crystal & symmetry & system & method & remark & result \\
\hline
Al2 Ga1 In1 Sb4 & Cm & under uniaxial strain of +1% in the [001] direction, other dimensions fixed & GGA-PBEsol & - & calculated lowest direct bandgap 0.307 eV \\
Sn2Ge3SiN8 & Pm & +2% biaxial strain in the (001) plane & GLLB-SC & doubtful & m$_h$* (harmonic average over directions) 2.031 mₑ \\